According to PBEsol on r2SCAN+rVV10 geometries, a polar Pca2_1 Hf0.5Zr0.5O2(001) slab between the (110) faces of two molybdenum electrodes shorted together (8 cation planes thick, ordered alloy, bcc Mo strained to fit the film, abrupt single-domain model, polarization relative to cubic fluorite, Pt replacing the metal in the top electrode's first plane, P pointing away from the top interface) (remark: not checked against measurements; an electrode reconstructed) has a change in the top-interface n-type Schottky barrier height relative to the unmodified interface of 0.61 eV. At the r2SCAN+rVV10 level, (0001)-oriented wurtzite Al0.67Sc0.33N between short-circuited titanium-terminated TiN(111) electrodes (8 ML (cation planes), minority cation in zigzag chains, rocksalt TiN strained in-plane to the film, sharp interfaces, single domain, interfacial metal layer of the top electrode replaced by Mo, P pointing away from the top interface) (remark: not checked against measurements; the electrode is strained by up to 5.6%; an electrode reconstructed) shows a change in the top-interface n-type Schottky barrier height relative to the unmodified interface of 0.14 eV.